At the r²SCAN+rVV10 level, a shorted capacitor of polar (Pca21) Hf0.5Zr0.5O2 (001) between Ti-ended TiN(111) electrodes (8 cation planes thick, ordered alloy, rock-salt TiN strained to fit the film, abrupt single-domain model, polarization counted from cubic fluorite, polarized from bottom to top, with one added O atom between cation planes 5 and 6 from the bottom, one per 79 Å², neutral cell, planes counted from the interface that the polarization points away from) (remark: not checked against measurements; the added atom left the layer that it was put in; the film became distorted at an interface) shows a N(E_F) in cation plane 7 of 0.057 per eV per cation and a N(E_F) in cation plane 8 of 0.33 per eV per cation.
According to r²SCAN+rVV10, the Pt(111)/wz-AlN(0001)/Pt(111) heterostructure under short-circuit conditions (8 cation planes thick, fcc Pt strained to fit the film, abrupt single-domain model, with 1/3 N removed for each outermost cation at its top interface, polarized toward the top interface, planes counted from the interface that the polarization points away from) (remark: not checked against measurements; an electrode reconstructed) has a N(E_F) in cation plane 7 of 0.010 per eV per cation and a N(E_F) in cation plane 8 of 0.026 per eV per cation.
According to r²SCAN+rVV10, a shorted capacitor of polar (Pca21) ZrO2 (001) between Co-ended CoSi2(001) electrodes (8 cation planes thick, fluorite-type CoSi2 strained to fit the film, abrupt single-domain model, polarization counted from cubic fluorite, polarized from bottom to top, with one O moved from the film's outermost layer into the electrode at the top interface, one per 53 Å², neutral cell, planes counted from the interface that the polarization points away from) (remark: not checked against measurements) has a N(E_F) in cation plane 7 of 0.013 per eV per cation and a N(E_F) in cation plane 8 of 0.13 per eV per cation.
According to r²SCAN+rVV10, a shorted capacitor of wurtzite Zn0.67Mg0.33O (0001) between Al-ended RhAl(001) electrodes (8 cation planes thick, ordered alloy with zigzag chains of the rarer cation, CsCl-type RhAl strained to fit the film, single domain, planes counted from the interface that the polarization points away from) (remark: not checked against measurements; the electrode is strained by up to 5.8%; an interface reacted) has a N(E_F) in cation plane 7 of 0.0075 per eV per cation and a N(E_F) in cation plane 8 of 0.042 per eV per cation.
According to r²SCAN+rVV10, (0001)-oriented wurtzite Al0.67Sc0.33N between short-circuited titanium-terminated TiN(111) electrodes (8 cation planes thick, ordered alloy with zigzag chains of the rarer cation, rock-salt TiN strained to fit the film, abrupt single-domain model, polarized from bottom to top, with one N moved from the film's outermost layer into the electrode at the top interface, one per 55 Å², neutral cell, planes counted from the interface that the polarization points away from) (remark: not checked against measurements; the electrode is strained by up to 5.6%) has a N(E_F) in cation plane 7 of 0.0080 per eV per cation and a N(E_F) in cation plane 8 of 0.023 per eV per cation.
According to r²SCAN+rVV10, a wurtzite GaN (0001) film sandwiched between short-circuited SrO-terminated SrNbO3(001) electrodes (8 cation planes thick, cubic perovskite SrNbO3 strained to fit the film, abrupt single-domain model, planes counted from the interface that the polarization points away from) (remark: not checked against measurements; an electrode reconstructed) has a N(E_F) in cation plane 7 of 0.0052 per eV per cation and a N(E_F) in cation plane 8 of 0.015 per eV per cation.